Calculated properties

Q: What does r2SCAN+rVV10 give for MeNCH2 adsorbed on bare Cu(111) (coverage 1.14 per nm², intact)?
A: The shortest bond length between an N atom of the adsorbate and an Cu atom of the surface is 2.04 Å, the largest change in carbon-nitrogen bond length on adsorption is 0.012 Å and the largest change in carbon-hydrogen bond length on adsorption is -0.008 Å.